{"formula": "Co5Se8", "sg": "F-43m", "xc": "HSE06 hybrid DFT", "calculated bandgap energy [eV]": 0.00}
{"formula": "Sn2Pd2Y", "sg": "I4/mmm, #139", "case": "119Sn Mössbauer parameters", "xc": "r2SCAN meta-GGA", "chemical isomer shift of tin relative to SnO2 or CaSnO3 [mm/s]": 1.66, "nuclear quadrupole splitting of Sn [mm/s]": -0.71, "principal component of the electric field gradient at the tin site [×10²¹ V/m²]": 8.56, "Sn quadrupolar asymmetry parameter η_Q": 0.00}
{"formula": "MoSc2Na3O6", "sg": "C2/m, #12", "xc": "r2SCAN+U shifted to the HSE06 gap", "direct absorption onset at α = 1 μm⁻¹ [eV]": 3.85, "calculated E_onset − E_g [eV]": 0.77, "direct absorption onset at α = 10 μm⁻¹ [eV]": 4.04, "absorption coefficient at 589 nm from direct transitions [per μm]": 0.00, "ideal solar conversion efficiency of a 0.5 micron thick PV cell without phonon-assisted absorption [%]": 1.1}
{"formula": "TiMnSn", "sg": "P63/mmc", "xc": "r2SCAN meta-GGA", "titanium 3d density of states at the Fermi energy per eV per titanium atom": 0.88, "manganese 3d density of states at the Fermi energy per eV per manganese atom": 0.50, "tin 5s density of states at the Fermi energy per eV per tin atom": 0.023, "tin 5p density of states at the Fermi energy per eV per tin atom": 0.24}
{"formula": "RhSrGeN", "sg": "P4/nmm, #129", "xc": "r2SCAN meta-GGA", "formation energy [eV/atom]": -0.84}
{"formula": "TaCu2F8", "sg": "P-3m1, #164", "xc": "r2SCAN+U", "V/N [Å³/atom]": 13.2}
{"formula": "Cu2NaO2", "sg": "Pnma, #62", "xc": "r2SCAN shifted to the HSE06 gap", "long-wavelength limit of the optical refractive index n_∞": 2.23, "ion-clamped dielectric constant": 4.97, "n at 589 nm": 2.39, "optical anisotropy Δn in the long-wavelength limit": 0.402, "589 nm birefringence": 0.567, "direct absorption onset at α = 1 μm⁻¹ [eV]": 2.78}
{"formula": "CdHg2S3", "sg": "Cc, #9", "xc": "r2SCAN+rVV10", "mean net atomic charge of Hg from Bader analysis [e]": 0.59, "mean net atomic charge of Cd from Bader analysis [e]": 0.93, "mean net atomic charge of S from Bader analysis [e]": -0.71}
{"formula": "Ni3PtSi4", "sg": "P21/m", "xc": "r2SCAN meta-GGA", "D(E_F) [per eV per atom]": 0.27}
{"formula": "Pa2PI2", "sg": "P-3m1, #164", "xc": "r2SCAN+rVV10", "avg. Bader vol. (Pa) [Å3]": 22.3, "avg. Bader vol. (P) [Å3]": 23.3, "avg. Bader vol. (I) [Å3]": 41.7}
{"formula": "NpPtK2O6", "sg": "I4/mmm, #139", "xc": "r2SCAN meta-GGA", "net magnetic moment μ [μB per atom]": 0.10}
{"formula": "SnGaZn4", "sg": "F-43m, #216", "xc": "r2SCAN meta-GGA", "volume-normalized absorption cross section of a small nanosphere in water (400–700 nm) [μm²/μm³]": 2.9, "volume-normalized absorption cross section of a small nanosphere in water (700–1350 nm) [μm²/μm³]": 0.76}
{"formula": "Al3Cu7La2", "sg": "P2/m, #10", "xc": "r2SCAN meta-GGA", "D(E_F) [per eV per atom]": 0.45}
{"formula": "WCsOBr4", "sg": "C2, #5", "xc": "r2SCAN+U+rVV10", "mean net atomic charge of Cs from Bader analysis [e]": 0.84, "mean net atomic charge of W from Bader analysis [e]": 2.33, "mean net atomic charge of O from Bader analysis [e]": -1.05, "mean net atomic charge of Br from Bader analysis [e]": -0.53}
{"formula": "Sn2AuAgTe4", "sg": "P2/m, #10", "xc": "r2SCAN+rVV10", "silver 4d density of states at the Fermi energy per eV per silver atom": 0.070, "gold 5d density of states at the Fermi energy per eV per gold atom": 0.22, "tin 5s density of states at the Fermi energy per eV per tin atom": 0.14, "tin 5p density of states at the Fermi energy per eV per tin atom": 0.12, "tellurium 5s density of states at the Fermi energy per eV per tellurium atom": 0.017, "tellurium 5p density of states at the Fermi energy per eV per tellurium atom": 0.38}
{"formula": "Al6Ga12Zn", "sg": "R-3, #148", "xc": "r2SCAN meta-GGA", "reflectance at a wavelength of 450 nm [%]": 78, "reflectance at a wavelength of 550 nm [%]": 81, "reflectance at a wavelength of 633 nm [%]": 83, "reflectance at a wavelength of 650 nm [%]": 83}